* SrCaRhAgN (Pmmm): optB86b-vdW (remark: doubtful: it includes the strain energy of another functional's geometry) mixing energy relative to Ca2RhAgN and Sr2RhAgN in the P4/mmm structure 16.23 meV/atom